Calculated properties

Ru₄RhAl₅ [P4/mmm, no. 123] was studied in PET-OMAD-S (machine-learned potential), where its lowest optical phonon at the zone centre (negative if imaginary) equals 81.75 cm⁻¹.

Within EAM (force field), Au5Ag2Al [Pbam] is found to have a lowest optical phonon at the zone centre (negative if imaginary) of 27.15 cm⁻¹.

Within PET-MAD-S 1.6+D3(BJ) (machine-learned potential), AgBSe₂ [I4̄2d, no. 122] is found to have a lowest optical phonon at the zone centre (negative if imaginary) of 23.56 cm⁻¹.

Within MACE-MPA-0 (machine-learned potential), HfZn8 [I4/mmm] is found to have a lowest optical phonon at the zone centre (negative if imaginary) of 63.83 cm⁻¹.